Computed values

Formula & Case & Method & Remark & Result \\
\hline
reaction of adsorbed MoO2Cl2 with adsorbed H to form adsorbed MoO2Cl and adsorbed HCl on the Si-terminated (112) surface of MoSi2 in the tetragonal structure & - & harmonic transition-state theory on RPBE//rev-vdW-DF2 & a lower path, on which other bonds change too, may exist; only an estimate, as no saddle converged & lg(k_f/s⁻¹) at 200 °C, site-normalised, unit coverages -10.0; lg(k_f/s⁻¹) at 300 °C, site-normalised, unit coverages -5.9; lg(k_f/s⁻¹) at 400 °C, site-normalised, unit coverages -3.0 \\
reaction AlH(N(CH3)2)* → Al(N(CH3)2)* + H* on Al-terminated Al3Ti(110) & - & harmonic transition-state theory on rev-vdW-DF2 & this method missed its lab check on barriers & 200 °C forward rate constant, log10(k/s⁻¹) 5.4; 300 °C forward rate constant, log10(k/s⁻¹) 6.7; 400 °C forward rate constant, log10(k/s⁻¹) 7.6; log10 of the site-normalized backward rate constant in s⁻¹ at unit coverages, 300 °C 11.2 \\
the reaction SiF3* → SiF2* + F* on Si-terminated C49-TiSi2(021) (axes a < c < b) & - & harmonic transition-state theory on RPBE//rev-vdW-DF2 & - & 200 °C forward rate constant, log10(k/s⁻¹) 4.1; 300 °C forward rate constant, log10(k/s⁻¹) 5.6; 400 °C forward rate constant, log10(k/s⁻¹) 6.6; log10 of the site-normalized backward rate constant in s⁻¹ at unit coverages, 300 °C 7.5 \\
CH2CHCH(ads) → CHCHCH(ads) + H(ads) on Al-terminated RuAl(100) & - & harmonic transition-state theory on rev-vdW-DF2 & this method missed its lab check on barriers & 200 °C forward rate constant, log10(k/s⁻¹) 0.2; 300 °C forward rate constant, log10(k/s⁻¹) 2.5; 400 °C forward rate constant, log10(k/s⁻¹) 4.1; log10 of the site-normalized backward rate constant in s⁻¹ at unit coverages, 300 °C 2.3 \\
reaction cyclo[C(CHC)CHCHCHCH]* → CHCHCHC(CH)CHC* on Rh(111) precovered with 3.0 I per nm² & 1.01 nm² cell & harmonic transition-state theory on r²SCAN+rVV10//rev-vdW-DF2 & the same calculation in rev-vdW-DF2 missed its lab check on clean surfaces' barriers; the slab's lower magnetic state isn't used & 200 °C forward rate constant, log10(k/s⁻¹) -0.7; 300 °C forward rate constant, log10(k/s⁻¹) 1.7; 400 °C forward rate constant, log10(k/s⁻¹) 3.4; log10(k_rev/s⁻¹) at 300 °C 9.2 \\
reaction Pt(MeCp)(CH3)3* → Pt(CH3)3* + (MeCp)* on Si-terminated PtSi(011) (axes b < a < c) & - & harmonic transition-state theory on rev-vdW-DF2 & this method missed its lab check on barriers; further bonds break past the saddle & 200 °C forward rate constant, log10(k/s⁻¹) 4.9; 300 °C forward rate constant, log10(k/s⁻¹) 6.2; 400 °C forward rate constant, log10(k/s⁻¹) 7.0; log10 of the site-normalized backward rate constant in s⁻¹ at unit coverages, 300 °C -10.8; log₁₀ of the surface reaction probability per collision from the gas phase at 300 °C -3.6 \\
CHCC(ads) → CHC(ads) + C(ads) on Mo(111) & - & harmonic transition-state theory on r²SCAN+rVV10//rev-vdW-DF2 & the same calculation in rev-vdW-DF2 missed its lab check on barriers & 200 °C forward rate constant, log10(k/s⁻¹) 0.1; 300 °C forward rate constant, log10(k/s⁻¹) 2.3; 400 °C forward rate constant, log10(k/s⁻¹) 3.9; log10 of the site-normalized backward rate constant in s⁻¹ at unit coverages, 300 °C 0.2 \\
OSiO(ads) → SiO(ads) + O(ads) on Si-terminated CoSi2(111) & - & harmonic transition-state theory on optB88-vdW//rev-vdW-DF2 & the same calculation in rev-vdW-DF2 missed its lab check on barriers & 200 °C forward rate constant, log10(k/s⁻¹) -0.7; 300 °C forward rate constant, log10(k/s⁻¹) 1.8; 400 °C forward rate constant, log10(k/s⁻¹) 3.6; log10 of the site-normalized backward rate constant in s⁻¹ at unit coverages, 300 °C 11.3 \\
CCHCH2CCCHCHC(ads) → CHCHCCCH2CHC(ads) + C(ads) on Ir(111) & - & harmonic transition-state theory on r²SCAN+rVV10//rev-vdW-DF2 & the same calculation in rev-vdW-DF2 missed its lab check on barriers & 200 °C forward rate constant, log10(k/s⁻¹) -5.3; 300 °C forward rate constant, log10(k/s⁻¹) -2.1; 400 °C forward rate constant, log10(k/s⁻¹) 0.1; log10 of the site-normalized backward rate constant in s⁻¹ at unit coverages, 300 °C -1.4 \\
the reaction SiClI* → SiI* + Cl* on Si-terminated IrSi(011) (axes b < a < c) & - & harmonic transition-state theory on optB88-vdW//rev-vdW-DF2 & the same calculation in rev-vdW-DF2 missed its lab check on barriers & 200 °C forward rate constant, log10(k/s⁻¹) 7.9; 300 °C forward rate constant, log10(k/s⁻¹) 8.7; 400 °C forward rate constant, log10(k/s⁻¹) 9.3 \\
reaction RuF* → Ru* + F* on Ru(0001) precovered with 9.8 NH per nm² & 1.02 nm² cell & harmonic transition-state theory on r²SCAN+rVV10//rev-vdW-DF2 & the same calculation in rev-vdW-DF2 missed its lab check on clean surfaces' barriers; the barrier may be too high, as the path starts above the reactants' lowest state & 200 °C forward rate constant, log10(k/s⁻¹) -3.5; 300 °C forward rate constant, log10(k/s⁻¹) -0.7; 400 °C forward rate constant, log10(k/s⁻¹) 1.3 \\
Langmuir–Hinshelwood reaction between TiCl4* and H* giving TiCl3* and HCl* on Si-terminated TiSi(210) (axis convention b < c < a) & - & harmonic transition-state theory on r²SCAN+rVV10//rev-vdW-DF2 & the same calculation in rev-vdW-DF2 missed its lab check on barriers & lg(k_f/s⁻¹) at 200 °C, site-normalised, unit coverages -1.9; lg(k_f/s⁻¹) at 300 °C, site-normalised, unit coverages 0.8; lg(k_f/s⁻¹) at 400 °C, site-normalised, unit coverages 2.7; log10 of the site-normalized backward rate constant in s⁻¹ at unit coverages, 300 °C 9.1 \\
formation of Al(CH3CH(CH2)CH3)* and (Cp)* from Al(CH3CH(CH2)CH3)(Cp)* on CoAl(110) with a terminating layer of Al and Co atoms & - & harmonic transition-state theory on optB88-vdW//rev-vdW-DF2 & the same calculation in rev-vdW-DF2 missed its lab check on barriers; the program warned about an electronic state & 200 °C forward rate constant, log10(k/s⁻¹) 9.4; 300 °C forward rate constant, log10(k/s⁻¹) 10.1; 400 °C forward rate constant, log10(k/s⁻¹) 10.6 \\
HCOOH* → HCOO* + H* on Co(0001) & - & harmonic transition-state theory on RPBE//rev-vdW-DF2 & - & 200 °C forward rate constant, log10(k/s⁻¹) 10.0; 300 °C forward rate constant, log10(k/s⁻¹) 10.6; 400 °C forward rate constant, log10(k/s⁻¹) 11.0; log10 of the site-normalized backward rate constant in s⁻¹ at unit coverages, 300 °C 5.2; log₁₀ of the surface reaction probability per collision from the gas phase at 300 °C -5.7 \\
reaction CH* → C* + H* on Ru/Si-terminated CsCl-type RuSi(110) & - & harmonic transition-state theory on r²SCAN+rVV10//rev-vdW-DF2 & the same calculation in rev-vdW-DF2 missed its lab check on barriers; the surface itself rearranges & 200 °C forward rate constant, log10(k/s⁻¹) 2.0; 300 °C forward rate constant, log10(k/s⁻¹) 4.0; 400 °C forward rate constant, log10(k/s⁻¹) 5.4; log10 of the site-normalized backward rate constant in s⁻¹ at unit coverages, 300 °C 5.8 \\
the reaction CH2CNCH2* → CH2N* + CH2C* on Al/Rh-terminated RhAl(110) & - & harmonic transition-state theory on optB88-vdW//rev-vdW-DF2 & the same calculation in rev-vdW-DF2 missed its lab check on barriers & 200 °C forward rate constant, log10(k/s⁻¹) 2.7; 300 °C forward rate constant, log10(k/s⁻¹) 4.6; 400 °C forward rate constant, log10(k/s⁻¹) 6.0; log10 of the site-normalized backward rate constant in s⁻¹ at unit coverages, 300 °C 3.9 \\
elementary step HCHO* → HCO* + H* on β-Mo2N(001) (Mo/N termination) & - & harmonic transition-state theory on rev-vdW-DF2 & this method missed its lab check on barriers & 200 °C forward rate constant, log10(k/s⁻¹) 9.8; 300 °C forward rate constant, log10(k/s⁻¹) 10.4; 400 °C forward rate constant, log10(k/s⁻¹) 10.8; log10 of the site-normalized backward rate constant in s⁻¹ at unit coverages, 300 °C 8.0; log₁₀ of the surface reaction probability per collision from the gas phase at 300 °C 0.0 \\
reaction TaF* + H* → Ta* + HF* on N-terminated ε-TaN(10-11) & - & harmonic transition-state theory on optB88-vdW//rev-vdW-DF2 & the same calculation in rev-vdW-DF2 missed its lab check on barriers; freeing the products takes more than this barrier; a reactant or product has no intact minimum & lg(k_f/s⁻¹) at 200 °C, site-normalised, unit coverages -25.2; lg(k_f/s⁻¹) at 300 °C, site-normalised, unit coverages -18.4; lg(k_f/s⁻¹) at 400 °C, site-normalised, unit coverages -13.6 \\
CH3C(CH2)CH3* → CH3C(CH)CH3* + H* on W(110) & - & harmonic transition-state theory on rev-vdW-DF2 & this method missed its lab check on barriers & 200 °C forward rate constant, log10(k/s⁻¹) 9.9; 300 °C forward rate constant, log10(k/s⁻¹) 10.5; 400 °C forward rate constant, log10(k/s⁻¹) 11.0; log10 of the site-normalized backward rate constant in s⁻¹ at unit coverages, 300 °C 5.3; log₁₀ of the surface reaction probability per collision from the gas phase at 300 °C 0.0 \\
SiFI2* → SiFI* + I* on Co/Si-terminated CoSi(100) & - & harmonic transition-state theory on RPBE//rev-vdW-DF2 & - & 200 °C forward rate constant, log10(k/s⁻¹) 10.1; 300 °C forward rate constant, log10(k/s⁻¹) 10.6; 400 °C forward rate constant, log10(k/s⁻¹) 10.9; log10 of the site-normalized backward rate constant in s⁻¹ at unit coverages, 300 °C 10.4 \\
cyclo[CH2CH2CH2CHCH]* → cyclo[CH2CH2CHCHCH]* + H* on δ-Ni2Si(100) with Ni termination, lattice axes ordered b < a < c & - & harmonic transition-state theory on RPBE//rev-vdW-DF2 & - & 200 °C forward rate constant, log10(k/s⁻¹) 3.7; 300 °C forward rate constant, log10(k/s⁻¹) 5.4; 400 °C forward rate constant, log10(k/s⁻¹) 6.6; log10 of the site-normalized backward rate constant in s⁻¹ at unit coverages, 300 °C 8.9; log₁₀ of the surface reaction probability per collision from the gas phase at 300 °C -7.9 \\
CHC(a) → CH(a) + C(a) on TiAl(110) (γ phase, Al-terminated) & - & harmonic transition-state theory on optB88-vdW//rev-vdW-DF2 & the same calculation in rev-vdW-DF2 missed its lab check on barriers & 200 °C forward rate constant, log10(k/s⁻¹) 4.6; 300 °C forward rate constant, log10(k/s⁻¹) 6.1; 400 °C forward rate constant, log10(k/s⁻¹) 7.2; log10 of the site-normalized backward rate constant in s⁻¹ at unit coverages, 300 °C 3.7 \\
CH2C(O)CH2O* + O* → CH2C(O)CHO* + OH* step on the (111) surface of Cu & - & harmonic transition-state theory on RPBE//rev-vdW-DF2 & - & lg(k_f/s⁻¹) at 200 °C, site-normalised, unit coverages 3.3; lg(k_f/s⁻¹) at 300 °C, site-normalised, unit coverages 5.0; lg(k_f/s⁻¹) at 400 °C, site-normalised, unit coverages 6.2; log10 of the site-normalized backward rate constant in s⁻¹ at unit coverages, 300 °C -1.1 \\
conversion of adsorbed Al(CH3)2 and adsorbed CuCl into adsorbed Al(CH3)2Cl and adsorbed Cu on Al-terminated θ-CuAl2(001) & - & harmonic transition-state theory on optB88-vdW//rev-vdW-DF2 & the same calculation in rev-vdW-DF2 missed its lab check on barriers; the saddle is only one stage's, and another may be higher; a lower minimum lies just before the saddle; DFT didn't follow the whole path & lg(k_f/s⁻¹) at 200 °C, site-normalised, unit coverages 13.0; lg(k_f/s⁻¹) at 300 °C, site-normalised, unit coverages 13.1; lg(k_f/s⁻¹) at 400 °C, site-normalised, unit coverages 13.1 \\